Simulation summary

GGA-PBE run on CaBe2CS [P3m1], As substituting for S, under +1.2% of biaxial strain in the (0001) plane (on the ordered crystal's own axes), 1 in 6 finished: unit-cell parameter a = 3.473 Å, length of lattice vector c = 6.374 Å, mean dopant–neighbour distance over the 4 closest atoms = 2.273 Å, change in cell volume per atom = 0.748 %
DFT-LDA run on WSiC2 [P6_3mc], Bi substitutional on Si, 5.56% Bi finished: unit-cell parameter a = 3.080 Å, length of lattice vector c = 11.20 Å, mean dopant–neighbour distance over the 4 closest atoms = 2.250 Å, change in cell volume per atom = 1.499 %
GGA-PBEsol run on TaSiC2 [P3m1], Al substitutional on Si (site 3 of 3), 16.7% Al finished: unit-cell parameter a = 3.223 Å, length of lattice vector c = 16.42 Å, mean dopant–neighbour distance over the 4 closest atoms = 1.997 Å, change in cell volume per atom = 1.494 %
GGA-PBE run on SrPbF4 [R-3m] finished: unit-cell parameter a = 4.193 Å, length of lattice vector c = 20.50 Å, mass per unit volume = 5.918 g/cm^3, ⟨dNN⟩ = 2.546 Å, closest atom–atom distance = 2.528 Å
GGA-PBEsol run on ordered Mg0.8Zn0.2O [C2/m], Li substitutional on Mg (site 1 of 2), 8.33% Li finished: unit-cell parameter a = 9.885 Å, unit cell dimension b = 2.979 Å, length of lattice vector c = 7.302 Å, mean dopant–neighbour distance over the 6 closest atoms = 2.154 Å, change in cell volume per atom = -0.660 %
GGA-PBE run on RuPdSi4 [R-3m], Ge substitutional on Si (10-fold site), 1 in 16 finished: unit-cell parameter a = 4.060 Å, length of lattice vector c = 19.98 Å, mean dopant–neighbour distance over the 10 closest atoms = 2.732 Å, change in cell volume per atom = 0.962 %
GGA-PBEsol run on ScTi3N4 [R-3m] finished: unit-cell parameter a = 3.012 Å, length of lattice vector c = 29.56 Å
r²SCAN run on SnSiO4 [Pmn21] finished: unit-cell parameter a = 2.958 Å, unit cell dimension b = 9.071 Å, length of lattice vector c = 4.423 Å, mass per unit volume = 5.899 g/cm^3, ⟨dNN⟩ = 1.856 Å, closest atom–atom distance = 1.761 Å
rev-vdW-DF2 run on GaBS2 [P-6m2], C substitutional on B, under -1.2% of biaxial strain in the (0001) plane (on the ordered crystal's own axes), 25% C finished: unit-cell parameter a = 3.247 Å, length of lattice vector c = 14.70 Å, mean dopant–nearest-neighbour distance = 1.562 Å, change in cell volume per atom = -0.827 %
r²SCAN run on TaNb5Sb6 [Cm], Si substitutional on Sb (site 1 of 6), 5.56% Si finished: unit-cell parameter a = 12.79 Å, unit cell dimension b = 3.691 Å, length of lattice vector c = 11.16 Å, mean dopant–neighbour distance over the 6 closest atoms = 2.659 Å, change in cell volume per atom = -1.121 %
GGA-PBE run on C15 NaPt2 [Fd-3m] finished: unit-cell parameter a = 7.576 Å; vs observed: a = 7.48 Å (C15 Cu2Mg type)
GGA-PBE run on CoAl4 [R-3m], Mn substitutional on Co, 25% Mn finished: unit-cell parameter a = 2.824 Å, length of lattice vector c = 32.47 Å, mean dopant–neighbour distance over the 6 closest atoms = 2.531 Å, change in cell volume per atom = 0.846 %
r²SCAN run on ordered Mg0.875Zn0.125O [Cmmm] finished: unit-cell parameter a = 5.949 Å, unit cell dimension b = 11.90 Å, length of lattice vector c = 4.205 Å
r²SCAN run on cubic Ag2O [Pn-3m] finished: unit-cell parameter a = 4.754 Å, mass per unit volume = 7.163 g/cm^3, ⟨dNN⟩ = 2.059 Å, closest atom–atom distance = 2.059 Å; vs observed: a = 4.73 Å (cuprite type), density = 7.143 g/cm³
GGA-PBEsol run on Ga2ScAlO6 [P1] finished: unit-cell parameter a = 6.159 Å, unit cell dimension b = 6.330 Å, length of lattice vector c = 6.652 Å, mass per unit volume = 4.733 g/cm^3, ⟨dNN⟩ = 1.856 Å, average distance d_avg from Al to the 4 nearest atoms = 1.840 Å
r²SCAN run on TiNbAlC [P-3m1], N substitutional on C (next to 6 Nb), 25% N finished: unit-cell parameter a = 3.055 Å, length of lattice vector c = 13.92 Å, mean dopant–neighbour distance over the 6 closest atoms = 2.194 Å, change in cell volume per atom = -1.158 %
GGA-PBEsol run on Mg4S2SeTe [P3m1] finished: unit-cell parameter a = 4.200 Å, length of lattice vector c = 13.53 Å, mass per unit volume = 2.956 g/cm^3, ⟨dNN⟩ = 2.506 Å, closest atom–atom distance = 2.444 Å
GGA-PBEsol run on alpha-Ti [P6_3/mmc], under +1.6% of biaxial strain in the (0001) plane finished: unit-cell parameter a = 2.943 Å, length of lattice vector c = 4.534 Å; vs observed: unstrained Ti (α, hP2, P63/mmc): a = 2.95, c = 4.684 Å (298 K)
GGA-PBEsol run on CdSnO3 [C2/m], Sb substitutional on Sn, 16.7% Sb finished: unit-cell parameter a = 12.03 Å, unit cell dimension b = 3.267 Å, length of lattice vector c = 7.401 Å, mean dopant–neighbour distance over the 6 closest atoms = 2.050 Å, change in cell volume per atom = 1.530 %
r²SCAN run on face-centered cubic La finished: unit-cell parameter a = 5.276 Å, mass per unit volume = 6.282 g/cm^3, ⟨dNN⟩ = 3.731 Å, closest atom–atom distance = 3.731 Å; vs observed: a = 5.296 Å (β fcc, phase stable above 330 C), density = 6.19 g/cm³ (β, fcc)
GGA-PBEsol run on Sc4In3N7 [P-1], O substitutional on N (next to 3 In and 3 Sc), 1 in 14 finished: unit-cell parameter a = 3.228 Å, unit cell dimension b = 7.207 Å, length of lattice vector c = 7.859 Å, mean dopant–neighbour distance over the 6 closest atoms = 2.329 Å, change in cell volume per atom = 0.025 %
GGA-PBE run on ordered Zr0.5Ti0.5Si [Pmn2_1], Hf substitutional on Ti, 1 in 8 finished: unit-cell parameter a = 3.736 Å, unit cell dimension b = 6.802 Å, length of lattice vector c = 5.198 Å, mean dopant–neighbour distance over the 7 closest atoms = 2.711 Å, change in cell volume per atom = 0.941 %
r²SCAN run on ordered CdS0.5Se0.25Te0.25 [Cm] finished: unit-cell parameter a = 15.96 Å, unit cell dimension b = 4.336 Å, length of lattice vector c = 7.468 Å, mass per unit volume = 5.232 g/cm^3, ⟨dNN⟩ = 2.607 Å, lattice angle β of the conventional cell = 117.7 °
GGA-PBE run on SiC [I-4m2], under +0.5% of biaxial strain in the (001) plane finished: unit-cell parameter a = 3.112 Å, length of lattice vector c = 4.380 Å